r2SCAN ΔSCF run on InGaZnO4 quenched into the amorphous state at 3 K ps⁻¹, O atom (neighbours Ga at 1.82 Å (which has 4 O), Zn at 2.04 Å (4 O), In at 2.15 Å (5 O); 4.0 Å from the defect) at an O vacancy (charge 0; the missing O was bonded to 2 In and 1 Zn; nearest metals Zn at 1.6 Å, In at 1.9 Å, In at 1.9 Å, Ga at 3.3 Å and Zn at 3.6 Å) (remark: not checked against measurements; a learned potential made the glass) finished: O 1s XPS binding energy shift vs. the mean over O atoms in the defect-free film = -0.23 eV
r2SCAN ΔSCF run on a-InGaZnO (In:Ga:Zn = 1:1:4), O atom (neighbours Ga at 1.86 Å (which has 4 O), Zn at 1.94 Å (4 O), In at 2.21 Å (5 O); 2.61 Å from the defect) at an O vacancy (charge +2; the missing O was bonded to 2 In and 2 Zn; nearest metals Zn at 2.4 Å, In at 2.4 Å, In at 2.4 Å, Zn at 2.9 Å and Zn at 3.4 Å) (remark: not checked against measurements; a learned potential made the glass; without the cell's charged background, about 0.2 eV higher per unit of positive charge) finished: O 1s XPS binding energy shift vs. the mean over O atoms in the defect-free film = 0.61 eV
r2SCAN ΔSCF run on amorphous In2O3, O atom (neighbours In at 2.07 Å (which has 5 O), In at 2.14 Å (5 O), In at 2.18 Å (5 O), In at 2.33 Å (6 O)), defect-free, quenched sample 4 (remark: not checked against measurements; a learned potential made the glass) finished: O 1s XPS binding energy shift vs. the mean over O atoms in the defect-free film = 0.25 eV
r2SCAN ΔSCF run on a-InGaZnO (In:Ga:Zn = 2:2:1), O atom (of a hydroxyl; neighbours Ga at 1.88 Å (which has 4 O), In at 2.13 Å (5 O); H at 0.972 Å; 0.97 Å from the defect) at interstitial H (charge -1; as a hydroxyl; nearest metals Ga at 2.3 Å, In at 2.7 Å, Ga at 2.9 Å, In at 2.9 Å and Ga at 2.9 Å) (remark: a learned potential made the glass; metals trap two of the electrons, and in HSE06 such forms are almost never as stable as charge +1; without the cell's charged background, about 0.2 eV higher per unit of positive charge) finished: O 1s XPS binding energy shift vs. the mean over O atoms in the defect-free film = 2.15 eV
PBEsol ΔSCF on HSE06 geometries run on Al0.25Ga0.75N capped with SiO2 on its polar surfaces, O atom (bonded to 1 Si at 1.64 Å and 2 Ga at 1.96 to 2.25 Å; 0.7 Å into the amorphous SiO2 from the interface at the metal face (0001) of Al0.25Ga0.75N) in a stack (remark: atoms' shifts narrowly missed their lab check; one small model of the interface) finished: O 1s binding energy shift relative to the average inside the amorphous SiO2 = -0.82 eV, initial-state O 1s core-level shift with respect to the average line position inside the a-SiO2 = 0.41 eV, ΔBE(O 1s) from final-state screening (vs. a-SiO2 interior average) = -1.23 eV
HSE06 ΔSCF run on HfO2 on In-terminated InAs(001), O atom (bonded to 1 Hf at 1.93 Å and 1 In at 2.02 Å with an angle of 128°; at the interface) in a stack (remark: atoms' shifts narrowly missed their lab check; one small model of the interface) finished: O 1s binding energy shift relative to the average inside the amorphous HfO2 = -1.51 eV
r2SCAN ΔSCF on HSE06 geometries run on Al-doped HfO2/SiO2 dielectric stack on the (001) surface of silicon, O atom (bonded to 1 Si at 1.60 Å and 1 Hf at 1.99 Å with an angle of 129°; 2.4 Å into the amorphous SiO2 from the SiO2/HfO2 interface nearest the channel's upper face) in a stack (remark: atoms' shifts narrowly missed their lab check; one small model of the interface) finished: shift in oxygen 1s binding energy from the average for atoms inside the amorphous SiO2 layer atop the channel = -1.33 eV
r2SCAN ΔSCF run on TiN(001)/a-Al2O3/TiN(001) stack with 5.2 extra O atoms per nm², O atom (bonded to 1 H at 1.00 Å and 3 Al at 1.91 to 2.09 Å; bonded to the added H; 3.5 Å into the amorphous Al2O3 from the electrode's outer plane) at interstitial H (2.5 Å into the amorphous Al2O3 from the electrode's outer plane) in a stack (remark: atoms' shifts narrowly missed their lab check; one small model of the interface; the stack has a lower, rebuilt form) finished: O 1s binding energy shift with respect to the same atom without the defect = 2.29 eV
r2SCAN ΔSCF run on corundum (Al2O3), C_O-V_O, charge +2, atom: O with 1 C at 1.75 Å and 4 Al at 1.85 to 2.24 Å, 1.7 Å from the defect (remark: such values missed their lab check) finished: O 1s BE shift vs. pristine crystal = 1.78 eV, initial-state contribution to the O 1s core-level shift relative to the perfect crystal = 2.54 eV, final-state term of the O 1s CLS (referenced to the defect-free bulk) = -0.76 eV
LAK ΔSCF on r2SCAN geometries run on a-InGaZnO (In:Ga:Zn = 2:1:2), O atom (of those within 4 Å) whose 1s level changes most at an O vacancy (charge 0) (remark: not checked against measurements; a learned potential made the glass; some sites may ionize in a larger cell) finished: O 1s ⟨ΔE_b⟩ over 16 sites (zero at the mean O binding energy of the film without defects) = 0.00 eV, O 1s chemical shift with respect to the average O 1s binding energy in the defect-free film, lowest of 16 sites = -0.52 eV, highest of 16 site-resolved oxygen 1s binding-energy shifts, with the oxygen mean in the defect-free film taken as zero = 0.48 eV, 1σ width of the O 1s core-level shift (CLS) distribution for 16 sites = 0.27 eV, relative O 1s binding energy (O mean in the defect-free film set to zero), mean across the 4 sites with 2 Ga + 1 Zn coordination = 0.14 eV, relative O 1s binding energy (O mean in the defect-free film set to zero), mean across the 4 sites with 2 In + 2 Zn coordination = 0.04 eV
r2SCAN ΔSCF on HSE06 geometries run on (110) silicon with a nitrided SiO2 dielectric, O atom (bonded to 2 Si at 1.60 to 1.66 Å with an angle of 158°; 3.2 Å from the defect's centre; 0.7 Å into the amorphous SiO2 from the interface) at a Si dangling bond (backed by three Si, a centre of the Pb family) (charge -1; 0.4 Å into the Si from the interface) in a stack (remark: atoms' shifts narrowly missed their lab check; one small model of the interface) finished: O 1s core-level shift with respect to the mean binding energy in the interior of a-SiO2 without the defect = -1.45 eV
r2SCAN ΔSCF on r2SCAN+rVV10 geometries run on bare monoclinic-phase HfO2 (-111) substrate, O atom (bonded to H and C, and to Hf of the surface) of intact adsorbed hexafluoroacetylacetone (enol), coverage 0.76 × 10¹⁴ cm⁻² (remark: not checked against measurements; at best metastable, as a reacted form is lower) finished: core-level O 1s binding-energy shift (relative to O bonded to H and C in gaseous Hhfac) = -1.29 eV, initial-state part of the O 1s shift (relative to O bonded to H and C in gaseous Hhfac) = -0.06 eV, final-state (screening) part of the O 1s shift (relative to O bonded to H and C in gaseous Hhfac) = -1.23 eV
PBEsol ΔSCF on r2SCAN geometries run on amorphous HfO2 between Ru(0001) electrodes, O atom (bonded to 4 Hf at 2.05 to 2.69 Å; 2.1 Å from the defect's centre; 3.4 Å into the amorphous HfO2 from the electrode's outer plane) at an O vacancy (2.2 Å into the amorphous HfO2 from the electrode's outer plane) in a stack (remark: atoms' shifts narrowly missed their lab check; one small model of the interface; the stack has a lower, rebuilt form; includes a wider rearrangement of the stack) finished: O 1s binding energy shift with respect to the same atom without the defect = 0.29 eV, initial-state component of the O 1s CLS vs. the same atom in the defect-free cell = 0.46 eV, final-state relaxation contribution to the O 1s BE shift vs. the same atom with no defect = -0.17 eV
HSE06 ΔSCF on r2SCAN+rVV10 geometries run on β-Si3N4(0001) slab terminated by 6.0 NH2 and 6.0 NH per square nanometer of surface, O atom (in C13H17HfO; bonded to C and Hf; accepting an H bond from N) of the adsorbed product of the step N-H* + Hf(MeCp)2Me(OMe) → N-Hf(MeCp)2(OMe)* + CH4, coverage 0.67 × 10¹⁴ cm⁻² (remark: not checked against measurements; the product may have lower forms) finished: core-level O 1s binding-energy shift (relative to O bonded to C and Hf in gaseous Hf(MeCp)2Me(OMe)) = -0.83 eV
PBEsol ΔSCF on HSE06+D3(BJ) geometries run on amorphous Al2O3/monolayer MoS2 stack, O atom (bonded to 1 H at 0.95 Å and 1 Al at 1.72 Å with an angle of 125°; 0.9 Å into the amorphous Al2O3 from the interface) in a stack (remark: atoms' shifts narrowly missed their lab check; one small model of the interface) finished: O 1s binding energy shift relative to the average inside the amorphous Al2O3 = 0.71 eV, initial-state O 1s core-level shift with respect to the average line position inside the a-Al2O3 = 0.65 eV, ΔBE(O 1s) from final-state screening (vs. a-Al2O3 interior average) = 0.06 eV
HSE06 ΔSCF on r2SCAN geometries run on a-InGaO (In:Ga = 3:1), O atom (neighbours In at 2.09 Å (which has 5 O), In at 2.11 Å (6 O), In at 2.20 Å (6 O); 2.98 Å from the defect) at an O vacancy holding one H (charge -1; as H on metal; the missing O was bonded to 3 In and 1 Ga; nearest metals In at 2.1 Å, Ga at 2.2 Å, In at 2.5 Å, In at 2.7 Å and In at 3.7 Å) (remark: not checked against measurements; a learned potential made the glass; it may ionize in a larger cell; metals trap two of the electrons, and in HSE06 such forms are almost never as stable as charge +1; without the cell's charged background, about 0.2 eV higher per unit of positive charge) finished: O 1s XPS binding energy shift vs. the mean over O atoms in the defect-free film = -0.93 eV
PBEsol ΔSCF on r2SCAN+rVV10 geometries run on dimerized Si(100) (2×1) fully covered by OH/H pairs, one per dimer, with the OH groups in line along one side of the row, O atom (in C5H8O2; bonded to H and C; accepting an H bond from O, donating an H bond to O) of reacted acetylacetone (enol) (inserted into a surface Si-Si bond), coverage 0.85 × 10¹⁴ cm⁻² (remark: not checked against measurements; other products may be lower) finished: core-level O 1s binding-energy shift (relative to O bonded to H and C in gaseous Hacac) = -1.10 eV
PBEsol ΔSCF on r2SCAN geometries run on cubic Y2O3 (space group Ia-3), O_i-O_i, charge 0, atom: O with 1 O at 1.47 Å and 3 Y at 2.22 to 2.42 Å, part of the defect (remark: such values missed their lab check) finished: O 1s BE shift vs. pristine crystal = 2.76 eV
r2SCAN ΔSCF on r2SCAN+rVV10 geometries run on bare GaAs(110), O atom (in O2; bonded to O, and to As and Ga of the surface) of reacted O3 (split into O2 (on As and Ga) and O (on Ga)), coverage 0.74 per nm² (remark: not checked against measurements; other products may be lower; less sure, as electrons probably drifted into a level that the hole pulls down) finished: core-level O 1s binding-energy shift (relative to O bonded to 2 O in gaseous O3) = -9.70 eV, final-state (screening) part of the O 1s shift (relative to O bonded to 2 O in gaseous O3) = -4.52 eV
PBEsol ΔSCF on r2SCAN+rVV10 geometries run on bare Ru(0001), O atom (bonded to C, and to 2 Ru of the surface) of intact adsorbed benzaldehyde, coverage 0.99 per nm² (remark: not checked against measurements) finished: core-level O 1s binding-energy shift (relative to O bonded to C in gaseous benzaldehyde, after adding the adsorbate-free surface's work function) = -1.58 eV
HSE06 ΔSCF on r2SCAN geometries run on α-quartz SiO2 (space group P3221), interstitial B, charge +3, atom: O with 1 B at 1.51 Å and 2 Si at 1.74 to 1.77 Å, 1.5 Å from the defect (remark: such values missed their lab check) finished: O 1s BE shift vs. pristine crystal = 5.32 eV
PBEsol ΔSCF on r2SCAN geometries run on 4H-SiC, O_C-O_C, 4H polytype, charge +2, on the C site with 4 Si at 1.88 to 1.90 Å, atom: O with 3 Si at 1.85 to 1.86 Å, part of the defect (remark: such values missed their lab check) finished: O 1s core-level binding energy shift relative to substitutional O on the C site in charge state +2 = -0.36 eV
r2SCAN ΔSCF on HSE06+D3(BJ) geometries run on amorphous HfO2/monolayer MoS2 stack, O atom (bonded to 1 H at 0.97 Å and 1 Hf at 1.93 Å with an angle of 124°; 1.4 Å into the amorphous HfO2 from the interface) in a stack (remark: atoms' shifts narrowly missed their lab check; one small model of the interface) finished: O 1s binding energy shift relative to the average inside the amorphous HfO2 = 0.14 eV
PBEsol ΔSCF on HSE06 geometries run on Al2O3 on In3GaZn2O8 (both amorphous), O atom (bonded to 3 Al at 1.73 to 1.89 Å; 2.9 Å from the defect's centre; 3.2 Å into the amorphous Al2O3 from the interface) at an O vacancy with added N (charge -1; 5.3 Å into the amorphous Al2O3 from the interface) in a stack (remark: atoms' shifts narrowly missed their lab check; one small model of the interface; includes this model's interface dipole) finished: O 1s core-level shift with respect to the mean binding energy in the interior of a-In3GaZn2O8 without the defect = 0.19 eV, initial-state term of the O 1s XPS chemical shift, measured from the mean peak position within the amorphous In3GaZn2O8 layer of the model without the defect = -1.30 eV, final-state contribution to the O 1s core-level shift relative to the mean line inside defect-free amorphous In3GaZn2O8 = 1.49 eV
HSE06 ΔSCF run on SiO2 on the polar planes of SiC (4H polytype), O atom (bonded to 3 Si at 1.75 to 1.78 Å; 1.8 Å from the defect's centre; 4.0 Å into the amorphous SiO2 from the interface at the Si face (0001) of 4H-SiC) at a Si dangling bond (backed by three O) (charge +1; 4.3 Å into the amorphous SiO2 from the interface at the Si face (0001) of 4H-SiC) in a stack (remark: atoms' shifts narrowly missed their lab check; one small model of the interface) finished: O 1s binding energy shift with respect to the same atom without the defect = 2.89 eV
HSE06 ΔSCF run on GaN capped with SiO2 on its polar surfaces, O atom (bonded to 2 Si at 1.61 to 1.63 Å with an angle of 143°; 4.8 Å from the defect's centre; 3.2 Å into the amorphous SiO2 from the interface at the Ga face (0001) of GaN) at an O vacancy (charge 0; 1.2 Å into the amorphous SiO2 from the interface at the Ga face (0001) of GaN) in a stack (remark: atoms' shifts narrowly missed their lab check; one small model of the interface) finished: O 1s core-level shift with respect to the mean binding energy in the interior of a-SiO2 without the defect = -0.18 eV
HSE06 ΔSCF on r2SCAN geometries run on ordered Hf0.5Zr0.5O2 (space group Pc), Ga_Hf-V_O, polar orthorhombic phase, Hf and Zr in alternate (001) planes, charge -1, on the O site with 2 Hf at 2.04 to 2.14 Å and 1 Zr at 2.17 Å, atom: O with 1 Ga at 2.14 Å, 2 Zr at 2.17 to 2.22 Å and 1 Hf at 2.23 Å, 2.1 Å from the defect (remark: such values missed their lab check) finished: O 1s binding energy shift with respect to the corresponding site in the pristine bulk = -0.55 eV, ΔE_B(O 1s) relative to the perfect-crystal O site average = -0.32 eV
r2SCAN ΔSCF on HSE06 geometries run on Al2O3 on InGaZnO4 (both amorphous), O atom (bonded to 2 Ga at 1.78 to 1.93 Å and 1 Al at 1.92 Å; 2.7 Å from the defect's centre; 0.7 Å into the amorphous InGaZnO4 from the interface) at an O vacancy with added F (charge +1; 2.3 Å into the amorphous InGaZnO4 from the interface) in a stack (remark: atoms' shifts narrowly missed their lab check; one small model of the interface) finished: O 1s binding energy shift with respect to the same atom without the defect = 0.93 eV
r2SCAN ΔSCF run on a-InGaZnO (In:Ga:Zn = 4:2:3), O atom (of a hydroxyl; neighbours In at 2.30 Å (which has 6 O), In at 2.33 Å (5 O), In at 2.33 Å (5 O); H at 0.971 Å; 0.97 Å from the defect) at interstitial H (charge -1; as a hydroxyl; nearest metals Zn at 2.5 Å, In at 2.7 Å, In at 2.7 Å, In at 2.9 Å and Ga at 3.1 Å) (remark: a learned potential made the glass; it may ionize in a larger cell; metals trap two of the electrons, and in HSE06 such forms are almost never as stable as charge +1; without the cell's charged background, about 0.2 eV higher per unit of positive charge) finished: O 1s XPS binding energy shift vs. the mean over O atoms in the defect-free film = 1.03 eV
PBEsol ΔSCF on r2SCAN+rVV10 geometries run on bare Ir(111), O atom (bonded to C, and to Ir of the surface) of intact adsorbed HCOOH, coverage 0.98 per nm² (remark: not checked against measurements) finished: ΔBE(O 1s) vs. O bonded to C in HCOOH(g) (adsorbate-free surface work function Φ added) = -1.06 eV
HSE06 ΔSCF on r2SCAN geometries run on amorphous In-Ga-Zn oxide (In:Ga:Zn = 3:1:2), O atom (neighbours Zn at 2.04 Å (which has 4 O), In at 2.07 Å (6 O), In at 2.24 Å (5 O), In at 2.29 Å (5 O); 2.71 Å from the defect) at an O vacancy (charge 0; the missing O was bonded to 3 In; nearest metals In at 1.3 Å, In at 1.9 Å, In at 2.6 Å, In at 3.6 Å and Zn at 3.8 Å) (remark: not checked against measurements; a learned potential made the glass) finished: O 1s XPS binding energy shift vs. the mean over O atoms in the defect-free film = -0.20 eV
r2SCAN ΔSCF on r2SCAN+rVV10 geometries run on pristine W(110), O atom (in C5MoO5; bonded to C, and to W of the surface; one of 2 alike) of reacted Mo(CO)6 (split into C5MoO5 (on W) and CO (on W)), coverage 0.88 × 10¹⁴ cm⁻² (remark: not checked against measurements; other products may be lower) finished: core-level shift (CLS) of O 1s, after addition of the surface's pre-adsorption work function, with respect to O bound to C in the free hexacarbonylmolybdenum(0) molecule = -4.28 eV, initial-state part of the O 1s shift (relative to O bonded to C in gaseous hexacarbonylmolybdenum, after adding the adsorbate-free surface's work function) = -1.15 eV, final-state (screening) part of the O 1s shift (relative to O bonded to C in gaseous hexacarbonylmolybdenum, after adding the adsorbate-free surface's work function) = -3.13 eV